First-principles data

When an O atom (bonded to 2 Ga and 2 Zn; to 2 Ga and 1 Zn without the defect; 2.80 Å from the defect) at an O vacancy (charge 0; the missing O was bonded to 2 Ga and 1 Zn; nearest metals Ga at 1.0 Å, Ga at 2.0 Å, Zn at 2.4 Å, Zn at 3.1 Å and Zn at 3.6 Å) in In-Ga-Zn oxide (amorphous, 1:3:6 metal atomic ratio) is calculated with r2SCAN (remark: such values missed their lab check; a learned potential made the glass), the ¹⁷O quadrupole coupling C_Q (eQV_zz/h) is -3.86 MHz and the quadrupolar asymmetry is 0.38. We ran HSE06 on r2SCAN geometries on a Ga atom (bonded to 4 O; 3.71 Å from the defect) at an O vacancy holding one H (charge +1; as H on metal; the missing O was bonded to 1 In, 2 Ga and 1 Zn; nearest metals Ga at 1.8 Å, In at 2.3 Å, Ga at 2.8 Å, Zn at 2.9 Å and Zn at 3.2 Å) in amorphous In-Ga-Zn oxide (In:Ga:Zn = 1:4:1) (remark: such values missed their lab check; a learned potential made the glass) and found that its quadrupole interaction constant C_Q of the ⁷¹Ga nucleus is 34.1 MHz. When the reaction SiCl3* → SiCl2* + Cl* on Ni-terminated δ-Ni2Si(100) (axes b < a < c) precovered with 13.4 Si per nm² (1.05 nm² cell) is calculated with harmonic transition-state theory on rev-vdW-DF2 (remark: this method missed its lab check on clean surfaces' barriers; the surface itself rearranges; the layer rearranges into a higher form than its reference, and a lower one may exist; the barrier may be too high, as the path starts above the reactants' lowest state; the saddle has no imaginary mode on a rigid slab), the log10 of the backward rate constant in site⁻¹ s⁻¹ at 300 °C and unit coverages is 1.5. We ran LAK on r2SCAN geometries on an O atom (bonded to 2 Ga; to 3 Ga without the defect; 1.44 Å from the defect) at an O vacancy holding two H (charge +2; as one H on metal and a hydroxyl; the missing O was bonded to 3 Ga; nearest metals Ga at 1.8 Å, Ga at 1.8 Å, Ga at 2.3 Å, Ga at 2.9 Å and Ga at 3.3 Å) in non-crystalline Ga$_{2}$O$_{3}$ (remark: such values missed their lab check; a learned potential made the glass) and found that its ¹⁷O quadrupole coupling C_Q (eQV_zz/h) is -5.10 MHz.